Computed values

crystal	symmetry	system	theory	DOS within ~0.4 eV of EF [states/eV per atom]
monoclinic iridium palladium copper boride (Ir₂PdCuB₂)	Cc	Ir_B⁰ center (next to 1 Cu, 4 Ir and 2 Pd), calculated in a cell of 24 atoms	PBE	0.480
Nb₂CSn MAX phase	-	N_C center, 25% N-doped	optB88-vdW	0.535
monoclinic InNbS₂Se₂	Pm	-	r2SCAN	0.236
hexagonal tin rhenium sulfide (SnReS₄)	P6̄m2	Cl_S center (next to 3 Re), 1 out of 16	PBE+D3(BJ)	0.466